compound; case; functional; remark; result
V_As defect in the interface region of HfO2 on GaAs(110); 7.1 Å into the GaAs from interface 1, the upper (110) face of GaAs against HfO2, at a site bonded to 4 Ga; hybrid DFT (HSE06); "one site in one model; the defect moves or rebonds away from this site; this method missed its lab check"; "thermodynamic charge-state transition energy (-1/-3) from the valence band top of GaAs 1.01 eV; (-1/-3) charge transition level below the CBM of GaAs 0.24 eV; -1/-3 CTL referenced to the VBM of amorphous HfO2 4.41 eV; conduction band minimum of amorphous HfO2 minus the (-1/-3) charge transition level 1.14 eV"
near-interface oxygen vacancy in the Al2O3/As-terminated GaAs(001) stack; 2.2 Å into the amorphous Al2O3 from interface 1, the upper As-terminated (001) face of GaAs against Al2O3, at a site bonded to 4 Al; hybrid DFT (HSE06); "one site in one model; a nearby site is lower; a lower state of another sort isn't counted; includes a wider rearrangement of the stack; not converged with the cell's size; a lower structure may be missing; this method missed its lab check"; "thermodynamic charge-state transition energy (+2/0) from the valence band top of GaAs 0.25 eV; (+2/0) charge transition level below the CBM of GaAs 1.00 eV; +2/0 CTL referenced to the VBM of amorphous Al2O3 4.20 eV; conduction band minimum of amorphous Al2O3 minus the (+2/0) charge transition level 1.24 eV"